crystal  symmetry  case  lab value  method  result
(110) ScTi4Ir5 surface  P4/mmm, No. 123  6.2 Å thick film  -  HSE06  WF 4.42 eV
α-MoB2  -  neutral carbon at an interstitial site (C_i), periodic cell with 24 atoms  -  r²SCAN  density of states within about 0.4 eV of the Fermi energy 0.332 states/eV per atom
(0001) hcp Co surface  -  6.0 Å thick film  Co (β (HCP), P63/mmc): mean surface energy 2.1 J/m²  EAM (force field)  γ_surf 2.42 J m⁻²
HfTa2AlC2  P63/mmc, No. 194  titanium substitutional on hafnium (Ti_Hf), doped with 25% titanium  -  HSE06  density of states within about 0.4 eV of the Fermi energy 0.232 states/eV per atom